{"formula": "Hf3IrAu2Al3", "sg": "P-62m, hexagonal", "xc": "DFT (r2SCAN)", "remark": "metallic, and in good metals electrons carry most of the heat", "bulk over shear modulus": 2.07, "longitudinal sound speed [km/s]": 4.62, "transverse sound speed [km/s]": 2.50, "mean sound speed [km/s]": 2.79, "Debye temperature [K]": 319, "minimum lattice thermal conductivity [W/(m K)]": 0.79}
{"formula": "K3LaP2S8", "sg": "P2_1/c, monoclinic", "xc": "r2SCAN+rVV10", "nearest neighbours (P–S) [Å]": 2.00, "nearest neighbours (La–S) [Å]": 2.90, "nearest neighbours (K–S) [Å]": 3.11}